First-principles data

Compound	Case	Functional	Remark	(0/-1) charge transition level above the VBM of 4H-SiC [eV]
interstitial hydrogen near the interface between nitrided SiO2 and 4H-SiC(11-20)	6.8 Å into the 4H-SiC from interface 2, bonded to 1 C at charge +1, bonded to 4 Si at charge -1	r²SCAN	one site in one model; a metastable level in HSE06; its depth differs with its charge; the same calculation in HSE06 missed its lab check	0.84